Calculations on Ca2MgPt4Ge3 (P-4m2) (-2% biaxial strain in the (110) plane) with DFT-PBEsol yield a density of states within about 0.2 eV of the Fermi level of 0.499 states/eV per atom and a mean in-plane stress, positive in tension of -0.528 GPa. Calculations on tetragonal TaRh (P4/nmm) with DFT-r2SCAN yield a density of states within about 0.2 eV of the Fermi level of 0.843 states/eV per atom. With DFT (LDA), we obtain for orthorhombic HgCu5 (Amm2) (remark: doubtful: it relaxed to a cell whose proportions differ from the given one's by over 8%) a density of states within about 0.2 eV of the Fermi level of 0.269 states/eV per atom and an energy relative to the P-62m structure of 37.95 meV/atom. With optB88-vdW, we obtain for orthorhombic RuIrO4 (Cmmm) (+3% [010] uniaxial strain) a density of states within about 0.2 eV of the Fermi level of 0.505 states/eV per atom, an energy relative to the unstrained cell of 12.13 meV/atom and a uniaxial stress, positive in tension of 11.65 GPa. With DFT-HSE06, we obtain for Sr2Fe2BiSbN (Cm) a density of states within about 0.2 eV of the Fermi level of 0.099 states/eV per atom, a spin polarisation near the Fermi level of -8.04 % and a largest spin moment on one atom of 2.948 μB. Calculations on monoclinic Au6CuAl2 (C2/m) (under biaxial strain of +3.6% in the (001) plane) with optB88-vdW yield a density of states within about 0.2 eV of the Fermi level of 0.305 states/eV per atom. Calculations on PtSeTe (P3m1) with rev-vdW-DF2 yield a density of states within about 0.2 eV of the Fermi level of 0.353 states/eV per atom and a mean Fermi velocity of 5.269 10⁵ m/s. With TPSS, we obtain for Nb2Pb (I4/mmm) a density of states within about 0.2 eV of the Fermi level of 0.471 states/eV per atom and a mean Fermi velocity of 4.404 10⁵ m/s. Calculations on triclinic V2Ga3 (P-1) with AM05 yield a density of states within about 0.2 eV of the Fermi level of 0.450 states/eV per atom. Calculations on orthorhombic MnFe3PtNi3 (Imm2) (under biaxial strain of +0.5% in the (001) plane) with vdW-DF2 yield a density of states within about 0.2 eV of the Fermi level of 1.074 states/eV per atom, a spin polarisation near the Fermi level of -19.44 % and a largest spin moment on one atom of 2.972 μB. Calculations on trigonal NbSi2O6 (P-31m) with BLYP yield a density of states within about 0.2 eV of the Fermi level of 0.623 states/eV per atom. With GAM, we obtain for orthorhombic Co6Pt2FeNi (Amm2) a density of states within about 0.2 eV of the Fermi level of 0.945 states/eV per atom, a spin polarisation near the Fermi level of -69.37 % and a largest spin moment on one atom of 2.933 μB. Calculations on Pt3Ni4 (R3) with DFT-PBEsol yield a density of states within about 0.2 eV of the Fermi level of 1.529 states/eV per atom, a spin polarisation near the Fermi level of -57.15 %, a shear modulus (Hill average) of 89.81 GPa, a Young's modulus (Hill average) of 240.3 GPa, an elastic constant C11 of 392.0 GPa and an elastic constant C12 of 188.3 GPa. Calculations on Rh (Fm-3m) with TPSS yield a density of states within about 0.2 eV of the Fermi level of 1.314 states/eV per atom and a mean Fermi velocity of 6.078 10⁵ m/s. With DFT-r2SCAN, we obtain for cubic TiBiO3 (Pm-3m) a density of states within about 0.2 eV of the Fermi level of 0.502 states/eV per atom. With TPSS, we obtain for MgNbCu2 (Fm-3m) a density of states within about 0.2 eV of the Fermi level of 0.547 states/eV per atom and a mean Fermi velocity of 4.242 10⁵ m/s. With DFT (LDA), we obtain for NbCoCu4 (F-43m) (-1.5% biaxial strain in the (001) plane) (remark: doubtful: the average over energy may be far from the value at the Fermi level itself, and can even change the other way) a density of states within about 0.2 eV of the Fermi level of 0.400 states/eV per atom. Calculations on rhombohedral V4WC4N (R-3m) with DFT (LDA) yield a density of states within about 0.2 eV of the Fermi level of 0.492 states/eV per atom. With DFT-r2SCAN, we obtain for cubic TaRhCoZn (F-43m) a density of states within about 0.2 eV of the Fermi level of 0.378 states/eV per atom, a mean Fermi velocity of 3.473 10⁵ m/s, a spin polarisation near the Fermi level of 89.22 % and a largest spin moment on one atom of 1.234 μB. With DFT-PBEsol, we obtain for tetragonal Zr2MoGe2 (P4/mbm) (fixed Ti2MoGe2 cell) a density of states within about 0.2 eV of the Fermi level of 0.294 states/eV per atom, a shear modulus (Hill average) of 145.4 GPa, a Young's modulus (Hill average) of 371.9 GPa, an elastic constant C11 of 441.5 GPa, an elastic constant C12 of 211.7 GPa and an elastic constant C13 of 208.1 GPa. With r2SCAN+SOC, we obtain for tetragonal Al4TaC5 (I4/m) a density of states within about 0.2 eV of the Fermi level of 0.467 states/eV per atom. Calculations on Sc4Ag2LiAl (R-3m) with DFT (LDA) yield a density of states within about 0.2 eV of the Fermi level of 1.160 states/eV per atom. With DFT (LDA), we obtain for tetragonal Ti2CoCu (P4/mmm) (fixed Ti2CoAu cell) a density of states within about 0.2 eV of the Fermi level of 1.515 states/eV per atom, a mean Fermi velocity of 1.888 10⁵ m/s, a spin polarisation near the Fermi level of 6.77 % and a largest spin moment on one atom of 0.410 μB. With DFT-PBEsol, we obtain for CsCl-type lead sulphide a density of states within about 0.2 eV of the Fermi level of 0.339 states/eV per atom and a mean Fermi velocity of 5.124 10⁵ m/s.